Simulation summary

LDA predicts that a bilayer of GaSe-type Ga2SSe (S-Ga-Ga-Se from the bottom) on SnS2 in AbC BccB stacking (bottom-up stacking notation, uppercase anions, strained into a commensurate 1×1 cell) (remark: not checked against measurements) has an energy relative to AbC AbbA stacking of 2.74 meV per unit cell, an interlayer spacing between the facing atomic planes of 2.925 Å, an electrostatic potential step (vacuum above minus below) of 287.0 mV, an interlayer shear mode of rigid layers of 17.8 cm-1 and an interlayer breathing mode of rigid layers of 31.8 cm-1.